At the r2SCAN level, CuV3N (Pm-3m) shows a K0 of 232 GPa.